Computed values

Task: estimate the Boltzmann equation in r²SCAN, with Se's mass set to 32 result for B4 MgSe (temperature: 300, mass of: Se, mass: 32.0).
Answer: coherence fraction κC/(κP + κC) at 300 K from r2SCAN BTE calculations with one element's mass modified 0.26 %, r2SCAN BTE 4ph share of heat-carrying phonon scattering at T = 300 K with mass substitution on one element 15.4 %, κ-weighted median phonon MFP at 300 K with mass substitution on one element (Boltzmann transport, r2SCAN meta-GGA) 82.0 nm, lattice thermal conductivity along the a axis at 300 K from the Boltzmann transport equation in r2SCAN with the atomic mass of one element changed 28.82 W/mK, r2SCAN lattice thermal conductivity κ_lat in the b direction at 300 K from the Boltzmann transport equation with one element's mass altered 28.82 W/mK and phonon thermal conductivity in the c direction at 300 K from the BTE with r2SCAN force constants and one element assigned a different mass 29.90 W/mK

Q: What does r²SCAN give for Er5Ge3C (space group P63/mcm) (remark: 4f moments left out)?
A: The net magnetization is 0.00 μB per atom.

Q: What does r²SCAN give for Sr2F5 (space group Ibam)?
A: The bulk modulus B0 is 75 GPa.

Task: estimate the r²SCAN result for TaMn2Pd9 (space group I4/mmm).
Answer: formation energy -0.40 eV per atom

Task: estimate the Boltzmann equation in r²SCAN result for RbScO2 (space group P63/mmc).
Answer: ratio of coherence conductivity κc to total lattice thermal conductivity κL at 300 K (BTE with the r2SCAN functional) 2.00 %, κL anisotropy (max/min) at 300 K from the r²SCAN phonon BTE 1.41, 300 K lattice thermal conductivity (LTC) in the lowest-κ direction from r2SCAN Boltzmann transport calculations 7.10 W/mK, average phonon linewidth-to-frequency ratio at 300 K from the Boltzmann transport equation with r2SCAN 2.40 % and r²SCAN-calculated mean κph at 300 K 9.03 W/mK

Task: estimate the Boltzmann equation in r²SCAN+U result for Ag2CuFeO4 (space group P2/m).
Answer: off-diagonal share of the phonon thermal conductivity at 300 K in an r2SCAN+U BTE calculation 1.00 % and mode-averaged phonon linewidth normalized by frequency at 300 K in r2SCAN with a Hubbard U correction 1.3 %

Task: estimate the r²SCAN result for Ba3Ga4O9 (space group P-1).
Answer: computed VBM–CBM gap 3.62 eV

Task: estimate the r²SCAN result for ZnScGaO4 (space group R3m).
Answer: clamped-ion permittivity ε∞ computed with the r2SCAN functional 4.04

Task: estimate the rev-vdW-DF2 result for La2C (space group R-3m) (no spin).
Answer: formation energy -0.15 eV per atom

Task: estimate the an optimally tuned hybrid (PBE-based) result for cubic ZrO2 (space group Fm-3m).
Answer: tuned short-range exact-exchange mixing parameter 24.1 % and spread of the WF selected for tuning 1.23 Å²

Q: What does r²SCAN+U, with HSE06's ε∞ give for Li4V7O12 (space group C2/m)?
A: The wavenumber of the highest vibrational mode at the Brillouin zone center with TO–LO splitting is 720 cm^-1 and the largest principal refractive index is 2.37.

Task: estimate the r²SCAN result for Ba3LaO4 (space group R-3m) (spin-orbit: if heavy).
Answer: electrical resistivity due to phonon scattering at 300 K along the least resistive direction 48.13 μΩ-cm, maximum-to-minimum directional resistivity ratio 1.33, phonon-limited resistivity at 77 K from the Ziman formula (r2SCAN, including any spin-orbit correction) 6.74 μΩ-cm, temperature coefficient of the phonon-limited resistivity at 300 K (r2SCAN, with any spin-orbit correction) 0.381 % per K, electron transport relaxation time τtr at 300 K (Drude model, r2SCAN, incl. any SOC correction) 9.4 fs and plasma energy ħω_p calculated with r2SCAN, including any SOC shift 3.15 eV

Task: estimate the r²SCAN result for Hf3TaC4 (01-18) (space group R-3m).
Answer: vacuum work function 3.65 eV

Q: What does r²SCAN+rVV10 give for Ba2NdAlO5 (space group P21)?
A: The shear modulus is 43 GPa and the Young's modulus E is 107 GPa.

Q: What does r²SCAN give for the (101) surface of Fe5IrSi2 (space group P-4m2)?
A: The surface energy per unit area is 2.17 J/m^2.

Q: What does r²SCAN give for Sr3Al3N5 (space group P-1)?
A: The lattice thermal conductivity κa at 300 K from r2SCAN BTE calculations is 5.51 W/mK, the lattice thermal conductivity along the b axis at 300 K (BTE, r2SCAN) is 5.12 W/mK, the κL along c at 300 K (r2SCAN-BTE) is 5.98 W/mK, the κ-weighted median phonon MFP (r2SCAN, BTE, 300 K) is 90.0 nm, the average LTC at 300 K excluding isotope scattering, from r2SCAN Boltzmann transport calculations is 5.40 W/mK and the four-phonon scattering fraction for heat-carrying modes at 300 K from the Boltzmann transport equation with r2SCAN is 6.2 %.